a proton bound to O at the 180° domain wall on (100) in tetragonal BaTiO3, with a and b clamped to SrTiO3, charge +1, defect at (0.5, 0.5, 0) of the non-polar parent's cell, one defect per 65 Å² of wall, wall moving held flat | r²SCAN on r²SCAN+rVV10 geometries (remark: not checked against measurements; uncorrected for its images' field, which can attract the wall) | barrier to the wall stepping through the defect in the more favourable direction 0.165 eV | activation energy for the domain wall to step through the defect (harder direction) 0.171 eV | overall migration barrier of the domain wall past the defect in the easier direction 0.342 eV | E$_{a}$ for domain-wall motion past the defect (overall, hard direction) 0.342 eV
Li-site Ca at the (11$\bar{2}$0) 180° domain boundary in R3c LiNbO$_{3}$, the Y wall, charge +1, defect at (0.25, 0.25, 0.25) of the non-polar parent's rhombohedral cell, one defect per 82 Å² of wall | r²SCAN+rVV10 (remark: not checked against measurements; uncorrected for its images' field, which can attract the wall) | barrier to the wall stepping through the defect in the more favourable direction 0.121 eV | activation energy for the domain wall to step through the defect (harder direction) 0.163 eV | overall migration barrier of the domain wall past the defect in the easier direction 0.249 eV | E$_{a}$ for domain-wall motion past the defect (overall, hard direction) 0.249 eV
Sn in place of Nb at the 180° domain wall on (11-20) in R3c LiNbO3, the Y wall, charge -1, defect at (0, 0, 0) of the non-polar parent's rhombohedral cell, one defect per 82 Å² of wall | r²SCAN+rVV10 (remark: not checked against measurements; uncorrected for its images' field, which can attract the wall) | barrier to the wall stepping through the defect in the more favourable direction 0.138 eV | activation energy for the domain wall to step through the defect (harder direction) 0.138 eV | overall migration barrier of the domain wall past the defect in the easier direction 0.355 eV | E$_{a}$ for domain-wall motion past the defect (overall, hard direction) 0.355 eV
V_O at the 180° (010) DW in polar o-phase Hf$_{0.5}$Zr$_{0.5}$O$_{2}$ (Pca2_1), with the tetragonal pattern reversed and the polar layers in register, which is locally Pbca, cations ordered in planes that alternate along c, at +1% biaxial strain across the polar axis, charge 0, defect at (0.25, 0.75, 0.25) of the non-polar parent's cell, 3-fold O site, one defect per 53 Å² of wall, wall moving with oxygen crossing the cation plane | PBEsol on r²SCAN+rVV10 geometries (remark: not checked against measurements) | barrier to the wall stepping through the defect in the more favourable direction 0.705 eV | activation energy for the domain wall to step through the defect (harder direction) 0.760 eV | overall migration barrier of the domain wall past the defect in the easier direction 0.789 eV | E$_{a}$ for domain-wall motion past the defect (overall, hard direction) 0.804 eV | ΔE‡ for motion of the undefected domain wall, same area of wall 0.762 eV
W substituting for Hf at the 180° domain wall on (010) in ferroelectric orthorhombic (Pca2_1) HfO$_{2}$, with the tetragonal pattern reversed and the polar layers in register, which is locally Pbca, charge +2, defect at (0, 0, 0) of the non-polar parent's cell, one defect per 106 Å² of wall, wall moving with oxygen crossing the cation plane | r²SCAN on r²SCAN+rVV10 geometries (remark: not checked against measurements; uncorrected for its images' field, which can attract the wall) | barrier to the wall stepping through the defect in the more favourable direction 1.557 eV | activation energy for the domain wall to step through the defect (harder direction) 1.593 eV | overall migration barrier of the domain wall past the defect in the easier direction 1.852 eV | E$_{a}$ for domain-wall motion past the defect (overall, hard direction) 1.853 eV
V_O at the 180° (010) DW in polar o-phase HfO$_{2}$ (Pca2_1), with the tetragonal pattern reversed and the polar layers in register, which is locally Pbca, at +1% biaxial strain across the polar axis, charge +2, defect at (0.25, 0.25, 0.25) of the non-polar parent's cell, 4-fold O site, one defect per 53 Å² of wall, wall moving with oxygen crossing the cation plane | r²SCAN+rVV10 (remark: not checked against measurements; uncorrected for its images' field, which can attract the wall) | barrier to the wall stepping through the defect in the more favourable direction 1.310 eV | activation energy for the domain wall to step through the defect (harder direction) 1.322 eV | overall migration barrier of the domain wall past the defect in the easier direction 1.375 eV | E$_{a}$ for domain-wall motion past the defect (overall, hard direction) 1.375 eV
Si_Hf–V_O complex at the 180° (010) domain wall in orthorhombic Pca2_1 HfO$_{2}$, with the tetragonal pattern reversed and the polar layers in register, which is locally Pbca, charge 0, defect at (0, 0, 0) and (0.25, -0.25, 0.25) of the non-polar parent's cell, 3-fold O site, one defect per 53 Å² of wall, wall moving with oxygen crossing the cation plane | LDA on r²SCAN+rVV10 geometries (remark: not checked against measurements) | barrier to the wall stepping through the defect in the more favourable direction 0.406 eV | activation energy for the domain wall to step through the defect (harder direction) 0.844 eV | overall migration barrier of the domain wall past the defect in the easier direction 1.414 eV | E$_{a}$ for domain-wall motion past the defect (overall, hard direction) 1.468 eV | ΔE‡ for motion of the undefected domain wall, same area of wall 0.840 eV
O-for-N substitution at the (10$\bar{1}$0) 180° domain wall of wurtzite-structure AlN, the zigzag inversion boundary IDB*, charge +1, one defect per 93 Å² of wall, wall moving held flat | HSE06 on r²SCAN+rVV10 geometries (remark: not checked against measurements; uncorrected for its images' field, which can attract the wall) | barrier to the wall stepping through the defect in the more favourable direction 2.879 eV | activation energy for the domain wall to step through the defect (harder direction) 3.095 eV | overall migration barrier of the domain wall past the defect in the easier direction 3.213 eV | E$_{a}$ for domain-wall motion past the defect (overall, hard direction) 3.244 eV
Y-for-Al substitution at the (10$\bar{1}$0) 180° domain wall of wurtzite-structure AlN, the zigzag inversion boundary IDB*, at +2% biaxial strain across the polar axis, charge 0, one defect per 93 Å² of wall, wall moving held flat | r²SCAN on r²SCAN+rVV10 geometries (remark: not checked against measurements) | barrier to the wall stepping through the defect in the more favourable direction 2.591 eV | activation energy for the domain wall to step through the defect (harder direction) 2.789 eV | overall migration barrier of the domain wall past the defect in the easier direction 2.682 eV | E$_{a}$ for domain-wall motion past the defect (overall, hard direction) 2.789 eV | ΔE‡ for motion of the undefected domain wall, same area of wall 2.541 eV
N substituting for O at the 180° domain wall on (100) in ferroelectric orthorhombic (Pca2_1) HfO$_{2}$, with the tetragonal pattern kept and the polar layers in register, charge -1, defect at (0.25, 0.25, 0.25) of the non-polar parent's cell, 4-fold O site, one defect per 51 Å² of wall, wall moving with oxygen staying in its cation tetrahedron | r²SCAN+rVV10 (remark: not checked against measurements; the fixed cell favours places midway through a step; depends on the cell's width; uncorrected for its images' field, which can attract the wall) | barrier to the wall stepping through the defect in the more favourable direction 0.349 eV | activation energy for the domain wall to step through the defect (harder direction) 0.361 eV | overall migration barrier of the domain wall past the defect in the easier direction 0.411 eV | E$_{a}$ for domain-wall motion past the defect (overall, hard direction) 0.454 eV
Nb-site Zr at the (11$\bar{2}$0) 180° domain boundary in R3c LiNbO$_{3}$, the Y wall, charge -1, defect at (0.5, 0.5, 0.5) of the non-polar parent's rhombohedral cell, one defect per 82 Å² of wall | PBEsol on r²SCAN+rVV10 geometries (remark: not checked against measurements; uncorrected for its images' field, which can attract the wall) | barrier to the wall stepping through the defect in the more favourable direction 0.112 eV | activation energy for the domain wall to step through the defect (harder direction) 0.113 eV | overall migration barrier of the domain wall past the defect in the easier direction 0.261 eV | E$_{a}$ for domain-wall motion past the defect (overall, hard direction) 0.262 eV
Sr substituting for Hf at the 180° domain wall on (010) in ferroelectric orthorhombic (Pca2_1) Hf$_{0.5}$Zr$_{0.5}$O$_{2}$, with the tetragonal pattern reversed and the polar layers in register, which is locally Pbca, cations ordered in planes that alternate along c, charge -2, defect at (0, 0, 0) of the non-polar parent's cell, one defect per 53 Å² of wall, wall moving with oxygen crossing the cation plane | LDA on r²SCAN+rVV10 geometries (remark: not checked against measurements; uncorrected for its images' field, which can attract the wall) | barrier to the wall stepping through the defect in the more favourable direction 0.734 eV | activation energy for the domain wall to step through the defect (harder direction) 0.826 eV | overall migration barrier of the domain wall past the defect in the easier direction 0.902 eV | E$_{a}$ for domain-wall motion past the defect (overall, hard direction) 0.993 eV
Li-site In at the (11$\bar{2}$0) 180° domain boundary in R3c LiNbO$_{3}$, the Y wall, charge +2, defect at (0.25, 0.25, 0.25) of the non-polar parent's rhombohedral cell, one defect per 82 Å² of wall | r²SCAN on r²SCAN+rVV10 geometries (remark: not checked against measurements; uncorrected for its images' field, which can attract the wall) | barrier to the wall stepping through the defect in the more favourable direction 0.423 eV | activation energy for the domain wall to step through the defect (harder direction) 0.439 eV | overall migration barrier of the domain wall past the defect in the easier direction 0.555 eV | E$_{a}$ for domain-wall motion past the defect (overall, hard direction) 0.556 eV
Sc in place of Al paired with a vacancy of N at the 180° domain wall on (11-20) in wurtzite AlN, the armchair inversion boundary, charge +1, defect at (0.333, 0.667, 0) and (0.333, 0.667, -0.5) of the non-polar parent's cell, one defect per 107 Å² of wall, wall moving held flat | PBEsol on r²SCAN+rVV10 geometries (remark: not checked against measurements; uncorrected for its images' field, which can attract the wall) | barrier to the wall stepping through the defect in the more favourable direction 1.489 eV | activation energy for the domain wall to step through the defect (harder direction) 1.502 eV | overall migration barrier of the domain wall past the defect in the easier direction 2.083 eV | E$_{a}$ for domain-wall motion past the defect (overall, hard direction) 2.287 eV
H in place of O at the 180° domain wall on (010) in polar orthorhombic (Pca21) HfO2, with the tetragonal pattern kept and the polar layers in register, charge +1, defect at (0.25, 0.25, 0.25) of the non-polar parent's cell, 4-fold O site, one defect per 53 Å² of wall, wall moving with oxygen staying in its cation tetrahedron | LDA on r²SCAN+rVV10 geometries (remark: not checked against measurements; uncorrected for its images' field, which can attract the wall) | barrier to the wall stepping through the defect in the more favourable direction 0.066 eV | activation energy for the domain wall to step through the defect (harder direction) 0.428 eV | overall migration barrier of the domain wall past the defect in the easier direction 0.630 eV | E$_{a}$ for domain-wall motion past the defect (overall, hard direction) 0.631 eV
Hf in place of Al at the 180° domain wall on (11-20) in wurtzite AlN, the armchair inversion boundary, charge +1, one defect per 107 Å² of wall, wall moving held flat | r²SCAN+rVV10 (remark: not checked against measurements; uncorrected for its images' field, which can attract the wall) | barrier to the wall stepping through the defect in the more favourable direction 1.778 eV | activation energy for the domain wall to step through the defect (harder direction) 1.779 eV | overall migration barrier of the domain wall past the defect in the easier direction 2.072 eV | E$_{a}$ for domain-wall motion past the defect (overall, hard direction) 2.072 eV